Computed values

crystal  space group  functional  remark  net magnetic moment [μB per atom]
rock-salt manganous oxide  Fm-3m, cubic  optB88-vdW  in its own antiferromagnetic order  0.00
NiNb2O6  Pbcn  RPBE  -  0.22
filled skutterudite LaOs4Sb12  -  BLYP  -  0.00
Ce3Al  P63/mmc  r²SCANh  -  1.10